DFT results

Formula & System & Theory & Remark & Built-in voltage (top electron barrier minus bottom, at zero displacement field) [V] \\
\hline
Ru(0001)/w-Al0.67Sc0.33N(0001)/Ru(0001) junction in short circuit & 8 cation planes thick, ordered alloy with zigzag chains of the rarer cation, hcp Ru strained to fit the film, abrupt single-domain model, with 1/3 N removed for each outermost cation at its top interface & LDA on r2SCAN+rVV10 geometries & not checked against measurements; such voltages were far off in lab checks, mostly with the wrong sign & -0.45 \\